First-principles data

SrLaI4 (space group C2/c), (110) surface, ending in SrI over I
functional: r2SCAN+rVV10
γ_surf: 0.30 J m⁻²

Ti2V2C3 (space group C2/m), (001) slab, top layer V, then C
functional: DFT-r2SCAN
γ_surf: 2.54 J m⁻²

KSb2Se4 (space group P-1), (001) surface, ending in Sb over Se
functional: r2SCAN+rVV10
γ_surf: 0.28 J m⁻²

LuAsO4 (space group I41/amd), (110) surface, ending in 2 O over LuAs
functional: DFT-r2SCAN
γ_surf: 1.04 J m⁻²